zinc-blende aluminum arsenide (space group F-43m, cubic), substitutional Be impurity at the Al site paired with a substitutional O impurity at the As site, charge 0, C3v symmetry, local vibrational mode: the highest of 7, 2-fold degenerate by PBEsol at r2SCAN's lattice => harmonic frequency calculated in the 64-atom host supercell with one k-point 570 cm-1
substitutional nitrogen impurity (N_O) in an amorphous oxide of In and Ga in the atomic ratio 1:5 by HSE06 (relaxed in HSE06) (remark: a learned potential made the glass; not checked against measurements, and a related check on crystals missed) => O vacancy filling energy standard deviation across sites (½N2 as the source, initial charge 0, final charge -1, Fermi energy at the CBM) 0.59 eV
an O vacancy with added 2 H near the interface of amorphous SiO2 on amorphous InGaZnO4 (model 2), 0.4 Å into the amorphous SiO2 from interface 1 by r²SCAN (remark: one site in one model; includes a wider rearrangement of the stack; its depth differs with its charge; not checked against measurements) => E_B (positive = exothermic binding) from 2 atomic H, same charge 0 on both sides of the reaction 4.57 eV
amorphous InGaZnO4 (cooled at 3 K/ps), nearest metal to an H on metal at an O vacancy holding two H (charge 0) by LAK ΔSCF on r2SCAN geometries (remark: not checked against measurements; a learned potential made the glass; some sites include a lasting rearrangement of the glass) => maximum ΔE_B(In 3d) over 7 In-occupied sites, referenced to the mean for In in the defect-free film 0.52 eV, In 3d binding energy shift scatter (1σ, 7 sites where the selected atom is In) 0.32 eV
MoOI4* → MoI4* + O* on the Si-terminated Mo5Si3(110) surface by harmonic transition-state theory on rev-vdW-DF2 (remark: this method missed its lab check on barriers; the barrier may be far too high, as the path may not begin at the reactant's lowest pose) => log10 k_fwd (s⁻¹) at 200 °C 4.2, log10 k_fwd (s⁻¹) at 300 °C 5.7, log10 k_fwd (s⁻¹) at 400 °C 6.8, lg(k_rev/s⁻¹) at 300 °C, site-normalised, unit coverages 3.0, log10 of the reactive uptake coefficient per gas-surface collision at T = 300 °C 0.0
third intermediate in the aqueous cleavage of the Nb-O bond of NbO(OH)2-ONbO(OH)2 (a cluster model of Nb2O5) by H2O2 (keeping its O-O bond), 3 further explicit waters, etchant at 1 mol/L, a path on which the metal first binds the new group; at this point: with the bond whole and a new group other than water on the metal by ωB97M-V/SMD//B3LYP-D4 => Wiberg bond index (WBI) for the Nb-O bond to the departing group 0.40
gas-phase proton-transfer reaction Nb(OH)2F3 + H2O → Nb(OH)3F2 + HF by r2SCAN-D4//ωB97X-D3(BJ) (remark: the same calculation in ωB97M-V missed its lab check on transition metals' reaction enthalpies) => enthalpy change of the reaction at 298 K 38.8 kJ/mol
cubic SrTiO3 (Pm-3m) with Ta on 6.25% of the Ti sites (1.0×10²¹ cm⁻³), periodic array of neutral dopants, at the undoped r2SCAN lattice, no spin-orbit coupling by LAK on r2SCAN geometries (remark: the same calculation in HSE06 missed its lab check; forms that distort the whole host were lower) => Fermi level with the valence band maximum set to zero 2.776 eV, m*_e,opt 0.759 m_0, bare plasma energy 1.38 eV